According to DFT-r2SCAN, cubic SnPtTe [No. 198] has an ε(0) of 36.9.

At the DFT-r2SCAN level, Cu2CdGeSe2S2 [Fmm2] shows an ε(0) of 12.4.

At the r2SCAN and r2SCAN+rVV10 level, monoclinic ZnPSeS2 [No. 12] shows an ε(0) of 14.1.

At the r2SCAN+U+rVV10 and HSE06 level, monoclinic VBa2S4 [No. 11] shows an ε(0) of 12.1.

According to DFT-r2SCAN, Ga3O3(PO4) [R3m] has an ε(0) of 8.8.

At the DFT-r2SCAN level, Ba2CaUO6 [P21/c] shows an ε(0) of 16.4.

According to r2SCAN and r2SCAN+rVV10, orthorhombic C6H6CuN5 [No. 59] has an ε(0) of 3.8.

At the r2SCAN and r2SCAN+rVV10 level, monoclinic Pb2GeS4 [No. 14] shows an ε(0) of 26.1.

At the r2SCAN and r2SCAN+rVV10 level, monoclinic Ag2BaGeSe2S2 [No. 5] shows an ε(0) of 11.7.

At the PBEsol+U level, cubic tricobalt tetraoxide shows an ε(0) of 11.1.

According to r2SCAN and r2SCAN+rVV10, orthorhombic CuCsS4 [No. 19] has an ε(0) of 6.9.

According to DFT-r2SCAN, monoclinic caesium hydrogen sulfate [No. 14] has an ε(0) of 6.0.